Simulation summary

[LAK on r²SCAN geometries] underdense amorphous InGaZnO4 of density 5.24 g/cm³, In atom (bonded to 6 O; 2.59 Å from the defect) at an O vacancy holding two H (charge +2; as one H on metal and a hydroxyl; the missing O was bonded to 2 Ga and 2 Zn; nearest metals Ga at 1.8 Å, Ga at 1.9 Å, Zn at 2.6 Å, Zn at 3.4 Å and Zn at 3.6 Å) (remark: such values missed their lab check, which had only other elements; a learned potential made the glass; includes a lasting rearrangement of the glass; the sign means little, as η is near 1): nuclear quadrupole interaction constant C_Q(¹¹⁵In) = 139 MHz
[PBEsol on r²SCAN+rVV10 geometries] Y on the Hf sublattice paired with a missing O atom at the 180° ferroelectric domain wall on (010) in polar orthorhombic (Pca2₁) HfO2, with the tetragonal pattern reversed and the polar layers in register, which is locally Pbca, charge +1, defect at (0, 0, 0) and (0.25, -0.25, 0.25) of the non-polar parent's cell, 3-fold O site, one defect per 53 Å² of wall (remark: not checked against measurements; uncorrected for its images' field, which can attract the wall): defect binding energy at the domain wall, where positive values favor binding = 0.029 eV, absolute difference in defect energy between the two domains = 0.000 eV
[transition-state theory on optB88-vdW//r²SCAN+rVV10] pristine Ru(0001), reaction RuCp2 → C10H9Ru* + H* (by C-H scission; RuCp2 = bis(cyclopentadienyl)ruthenium) at a full inhibitor layer of acetic acid (bound by AcOH → C2H3O2* + ½ H2; 7.6 per nm²), less one molecule per cell,, 1.57 nm² cell, gas at 10 Pa (remark: not checked against measurements; assumes that the H is carried off; with estimated vibrations): log10 of the net rate per site in s⁻¹ at 150 °C, ignoring competing reactions = -27.9, log10 of the net rate per site in s⁻¹ at 250 °C, ignoring competing reactions = -22.7, log10 of the net rate per site in s⁻¹ at 350 °C, ignoring competing reactions = -19.1
[transition-state theory on RPBE with r²SCAN+rVV10's prefactor] single W adatom on Mo(110) covered by one pseudomorphic Ag layer (remark: not checked against measurements; the clean slab's structure differs between functionals; the added element's arrangement is assumed; the prefactor is assumed, and may be tenfold off): rate constant kex(25 °C) per path for exchange with a surface atom = 290000 s⁻¹, rate constant kex(100 °C) per path for exchange with a surface atom = 6.6e+06 s⁻¹, rate constant kex(250 °C) per path for exchange with a surface atom = 2.4e+08 s⁻¹, rate constant kex(400 °C) per path for exchange with a surface atom = 1.7e+09 s⁻¹
[r²SCAN with HSE06 band edges + a polaron self-interaction correction] YAl3N4 [Cm], La on Y's site, an ordered alloy (remark: such peaks were too low in GaN): vertical emission energy for radiative electron capture by the +1 state = 2.42 eV
[r²SCAN] amorphous 1:4:1 indium-gallium-zinc oxide, O atom (bonded to 1 In and 3 Ga; 2.97 Å from the defect) at an O vacancy holding one H (charge +1; as H on metal; the missing O was bonded to 1 In and 2 Ga; nearest metals Ga at 1.9 Å, In at 2.5 Å, Ga at 2.9 Å, Ga at 2.9 Å and Ga at 3.3 Å) (remark: such values missed their lab check; a learned potential made the glass; the sign means little, as η is near 1): C_Q(¹⁷O) = 2.15 MHz, EFG tensor asymmetry = 0.91
[r²SCAN+rVV10] methylated a-SiO2 slab modeling SiOCH, bearing 2.8 Si-CH3 groups and 1.4 OH groups per nm², butylamine adsorbed, 1.45 nm² cell (remark: one patch of a glass that a learned potential made; the slab may have a lower form): shortest nitrogen–hydrogen distance, from the molecule to the surface = 1.64 Å, shortest hydrogen–oxygen distance, from the molecule to the surface = 2.20 Å, net molecular charge in the adsorbed state (Bader partitioning) = 0.09 e
[r²SCAN] bixbyite In2O3 [Ia-3], Cd on In's site, charge -1, on the In site with 6 O at 2.13 to 2.23 Å, atom: O with 3 In at 2.11 to 2.17 Å and 1 Cd at 2.35 Å, 2.3 Å from the defect: ground-state q_Bader(O) = -1.28 e, shift in the QTAIM atomic charge of O from its value in the defect-free crystal = 0.01 e
[r²SCAN] amorphous In-Zn oxide (In:Zn = 1:3), O atom (bonded to 1 In and 3 Zn; 3.13 Å from the defect) at an O vacancy (charge 0; the missing O was bonded to 2 In and 2 Zn; nearest metals In at 1.4 Å, Zn at 2.1 Å, In at 2.7 Å, Zn at 3.2 Å and Zn at 3.3 Å) (remark: such values missed their lab check; a learned potential made the glass; includes a lasting rearrangement of the glass): C_Q(¹⁷O) = 2.43 MHz, EFG tensor asymmetry = 0.61
[PBEsol] ferroelectric orthorhombic HfO2, sulfur interstitial (S_i), in the lowest form on its migration path (remark: a rival form or path lies close; not checked against measurements): relaxation volume in charge state -2 with the Fermi level at the valence band maximum = 17.9 Å3, relaxation volume in charge state -2 with the Fermi level at the conduction band minimum = 14.2 Å3
[ωB97X-D3(BJ)] gaseous triplet CuHCl2 (remark: a species has a lower, rearranged form; a species is a high-lying triplet, not what would really form): dipole moment = 1.50 D
[scalar-relativistic PBE0] free pair of neutral hydrogen and copper atoms, lowest electronic state found, relative to the separate atoms (remark: not checked against measurements): E_int at R = 0.05 Å = 5742.4 eV, E_int at R = 0.07 Å = 3616.4 eV, E_int at R = 0.1 Å = 2130.2 eV, E_int at R = 0.125 Å = 1496.3 eV, E_int at R = 0.15 Å = 1101.8 eV, E_int at R = 0.2 Å = 644.8 eV